DFT results

1. SrCaMgS3 (space group C2/c): CAM-B3LYP lowest optical phonon at the zone centre (negative if imaginary) -121.6 cm⁻¹
2. tetragonal Li2BaSnO4 (space group I-42m): DD-RSH-CAM calculated band gap 6.16 eV
3. orthorhombic V5Ir (space group Cmmm): r2SCAN formation energy -0.40 eV per atom
4. monoclinic Ge2SSe3 (space group Cm), -1.2% biaxial strain in the (001) plane: SevenNet-l3i5+D3(BJ) (machine-learned potential) (remark: doubtful: it relaxed to a cell whose proportions differ from the given one's by over 8%; without LO-TO splitting) highest zone-center phonon 393 cm⁻¹
5. monoclinic VSeBr (space group P21/m), at 2 GPa: HSE06+D3 longest distance from Se to its first shell of neighbours 2.487 Å, change in volume -7.191 %
6. trigonal Mo3S5Se (space group P3m1): r2SCAN+D3(BJ) hole mass (harmonic mean over directions) 0.864 m_e
7. cubic ScPtPdIn (space group F-43m): rev-vdW-DF2 lowest optical phonon at the zone centre (negative if imaginary) 83.81 cm⁻¹
8. rhombohedral Ga5Al2P3Sb4 (space group R3m), -3% biaxial strain in the (0001) plane: HSE12s+SOC energy relative to the unstrained cell 22.33 meV/atom, mean in-plane stress, positive in tension -4.971 GPa
9. rhombohedral MgHg2ZnS4 (space group R3m): PET-OMat-S (machine-learned potential) bulk modulus 55 GPa
10. rhombohedral Zn3S2Se (space group R3m), +3% biaxial strain in the (0001) plane: SevenNet-l3i5+D3(BJ) (machine-learned potential) energy relative to the unstrained cell 14.74 meV/atom, mean in-plane stress, positive in tension 3.673 GPa
11. rhombohedral Nb2Mn3Sn (space group R-3m), on the lattice of Nb2Mn3Ge: LDA calculated band gap 0.00 eV
12. orthorhombic SrSnO2 (space group Pmmn): r2SCAN lattice constant a 3.727 Å, lattice constant b 6.119 Å, lattice constant c 7.410 Å, density 4.683 g/cm³, mean distance to the nearest neighbour 2.107 Å
13. monoclinic MnNb2O6 (space group C2/m): WC (remark: doubtful: it includes the strain energy of another functional's geometry) formation energy -2.46 eV per atom
14. monoclinic Ag2PbZrS2Se2 (space group C2): LDA formation energy -0.60 eV per atom
15. cubic Pd2NiSn (space group Fm-3m), on the lattice of Pd2AgSn: r2SCAN mean distance to the nearest neighbour 2.790 Å, mean distance from the Ni site to its 8 nearest neighbours 2.790 Å
16. monoclinic MgZnHg4Se4Te2 (space group Cm), at 4 GPa: r2SCAN longest distance from Zn to its first shell of neighbours 2.573 Å, change in volume -6.949 %